Simulation summary

We ran vdW-DF-cx on ordered In<sub>0.5</sub>Al<sub>0.25</sub>Ga<sub>0.25</sub>P<sub>0.75</sub>As<sub>0.25</sub> (Cm, monoclinic) (remark: doubtful: it includes the strain energy of another functional's geometry) and found that its energy of mixing from In2Ga2P3As and In2Al2P3As in the Cm structure is 2.315 meV/atom.